Calculated properties

Q: What does r2SCAN+rVV10 give for bis(cyclopentadienyl)ruthenium adsorbed on a full inhibitor layer of trimethoxy(propyl)silane (bound by Si(nPr)(OMe)3 → SiC5H13O2* + CH3O*; 1.7 per nm²), less one molecule per cell, on bare TiN(100) slab (A = 1.78 nm² per cell)?
A: The minimum interatomic distance between H of the adsorbed molecule and Ti of the substrate surface is 2.64 angstrom, the Δz of the precursor's Ru from the undisturbed layer's top heavy atom, positive above it is 0.0 angstrom and the sum of the Bader net atomic charges over the adsorbed molecule is -0.05 e.

Task: estimate the ωB97M-V//ωB97X-D3(BJ) result for gaseous TiF2(NH2) (name: amidodifluorotitanium) (remark: a ground state's spin is unsure; spin-contaminated).
Answer: ΔE for anion relaxation from the neutral equilibrium structure -0.09 eV

Q: What does optB88-vdW//r2SCAN+rVV10 give for the reaction Ru(tmm)(CO)3 → Ru(CO)3* + tmm* (Ru(tmm)(CO)3 = tricarbonyl(trimethylenemethane)ruthenium) at a full inhibitor layer of hexanethiol (bound by HexSH → C6H13S* + ½ H2; 6.1 per nm²), less one molecule per cell, on clean (111) facet of Cu (A = 1.48 nm² per cell) (remark: not checked against measurements; a surface atom is drawn up, over an unknown barrier; from a constrained structure, not a true saddle)?
A: The ΔE‡ relative to the separated reactants is 3.36 eV, the energy barrier with respect to the adsorbed state is 4.11 eV and the inhibitor-induced shift in transition-state energy (inhibited minus uninhibited surface, each at its best site) is 3.46 eV.

Q: What does optB88-vdW//rev-vdW-DF2 give for the reaction Ru(cymene)(tmm)(g) + 14 (CH3)2NNH2(g) → Ru(s) + 14 CH3NCH2(g) + 14 HCN(g) + 24 H2(g) (cymene: p-cymene, tmm: trimethylenemethane) (remark: this method missed its lab check, putting depositions too far uphill)?
A: The electronic energy change of the reaction, ΔE is 24.44 eV, the Gibbs free energy change at 200 °C for gaseous reactants and products each at 1 bar is -8.20 eV, the Gibbs free energy change at 300 °C for gaseous reactants and products each at 1 bar is -13.55 eV and the Gibbs free energy change at 400 °C for gaseous reactants and products each at 1 bar is -18.98 eV.

Task: estimate the HISS result for H_i defect in amorphous In-Zn oxide, cation ratio In:Zn = 1:1 (162-atom model no. 4, E<sub>F</sub> = E<sub>CBM</sub>, chemical potential from ½H<sub>2</sub>) (remark: a learned potential made the glass; not checked against measurements; corrected for the glass's own relaxation).
Answer: defect formation energy at the lowest-energy site, q = +1 -1.07 eV

Task: estimate the r2SCAN result for cubic MgO (space group Fm-3m) (sheared along [110] on (001), cell otherwise free to relax).
Answer: length of the most stretched Mg–O bond at 17.5% shear strain 2.188 angstrom, length of the most stretched Mg–O bond at 21% shear strain 2.234 angstrom, length of the most stretched Mg–O bond at 24.5% shear strain 2.295 angstrom, length of the most stretched Mg–O bond at 26.2% shear strain 2.331 angstrom and length of the most stretched Mg–O bond at 28% shear strain 2.374 angstrom

Task: estimate the r2SCAN on r2SCAN+rVV10 geometries result for a C atom (bonded to H, O and C, and to N of the surface) of intact adsorbed MeCHO on Si<sub>3</sub>N<sub>4</sub> (amorphous, 4.3 NH<sub>2</sub> + 4.3 NH per nm²) (adsorbate coverage of 0.86 per nm²) (remark: one small patch, and a learned potential made the glass; the surface is metastable, as it has a lower form; at best metastable, as a reacted form is lower).
Answer: initial-state Bader charge of C (no core hole) 0.82 e, atoms-in-molecules (AIM) charge on C with the core vacancy present and its charge counted -0.25 e and extra electrons in the adsorbate's Bader volumes with the core hole relative to the ground state (overestimate of charge transfer) 0.64

Q: What does ωB97X-D3(BJ) give for the metathesis reaction Ta(CH<sub>3</sub>)<sub>3</sub>Cl<sub>2</sub> + BH<sub>3</sub> → TaH(CH<sub>3</sub>)<sub>2</sub>Cl<sub>2</sub> + BH<sub>2</sub>CH<sub>3</sub> in the gas phase?
A: The interatomic distance R(Ta-H) of the newly created bond in the first product is 1.75 angstrom, the Mayer bond order of the new Ta-H bond in the first product is 0.98, the first product's Hirshfeld charge on tantalum is 0.63 e, the B-C distance (new bond, second product) is 1.56 angstrom, the MBO of the newly formed B–C bond in product 2 is 1.16 and the Hirshfeld atomic charge of B in the second reaction product is 0.18 e.

Task: estimate the r2SCAN ΔSCF on r2SCAN+rVV10 geometries result for a surface Al atom (bonded to 6 Ni and 4 Al, and to Ni of the adsorbate; level with the adsorbate-free surface's top heavy atom; one of 2 alike) beside intact adsorbed Ni(CO)4 on bare NiAl(110) (coverage 1.08 per nm²) (remark: its lab check passed, but had no case like this; partly dissociated, with a bond stretched by over 18%; at best metastable, as a reacted form is lower).
Answer: Al 2p3/2 binding energy shift relative to the substrate peak 0.17 eV, Al 2p3/2 core-level shift excluding final-state screening, relative to the same line of the substrate 0.40 eV and relaxation contribution to the Al 2p3/2 chemical shift with respect to the substrate peak -0.23 eV

Task: estimate the r2SCAN-D4/SMD//B3LYP-D4 with no outer waters result for the aqueous conversion of [YF2(H2O)6]⁺ (dodecahedral, singlet) to [YF2(H2O)7]⁺ (capped square antiprismatic, singlet) (atom balance closed with H2O(liq)) (remark: not checked against measurements).
Answer: standard-state Gibbs free energy change (25 °C) 16.3 kJ mol⁻¹

Q: What does a mean-field microkinetic model on RPBE//rev-vdW-DF2 (worse than guessing on published processes) give for thermal atomic layer deposition of Mo on Mo(110) using Mo(CH<sub>2</sub>CHCH<sub>2</sub>)<sub>4</sub> and 1,3-cyclohexadiene (doses: 10 Pa for 2 s then 100 Pa for 10 s, with 5 s purges, chd: 1,3-cyclohexadiene) (remark: this model missed its lab check; the precursor already loosens a ligand as it lands; the model has no sink for the precursor's carbon, so any that stays limits growth; no growth of Mo, with solid C favoured; that may be false, as this functional puts deposition too far uphill)?
A: The net growth per cycle (GPC) of Mo at 100 °C is 0.00 atoms/nm², the net growth per cycle (GPC) of Mo at 200 °C is 0.00 atoms/nm², the net growth per cycle (GPC) of Mo at 300 °C is 0.00 atoms/nm² and the net growth per cycle (GPC) of Mo at 400 °C is 0.00 atoms/nm².

Q: What does r2SCAN+rVV10//rev-vdW-DF2 give for adsorbed CCC on Al-terminated Al<sub>3</sub>Ta(110) (remark: the same calculation in rev-vdW-DF2 missed its lab check)?
A: The formation energy relative to CH<sub>4</sub>(g) and H<sub>2</sub>(g) is 4.90 eV.